First-principles data

crystal, symmetry, system, method, remark, mean electron effective mass [m_e]
PtZrSSe₃, Pm, "free-standing 2D crystal, 3L", HSE06+D3, doubtful, 0.51